Computed values

zinc-blende GaP in F-43m, S on P's site next to S on P's site, charge +1, spin 1/2, about C2v symmetry, nucleus: P with 4 Ga at 2.35 to 2.36 Å, 9.75 Å from the atom with the most spin, mean of 2 alike; DD-PBE0 on HSE06 geometries (remark: this charge is never the stable one; rough, as it's sensitive to the k-mesh; the isotropic part lacks core polarization); ³¹P Fermi contact hyperfine constant: 38.2 MHz; ³¹P dipolar HFC A_dip (A∥ = A_iso + 2A_dip): 1.02 MHz